Computed values

With DFT-r2SCAN, we obtain for diffusion of the pair of substitutional Ge and a vacancy on Si sites along the Σ5 (210)[001] symmetric tilt grain boundary in diamond-cubic Si (charge 0) (remark: not checked against measurements) a segregation energy relative to the same defect in bulk Si (negative = favorable) of -1.87 eV.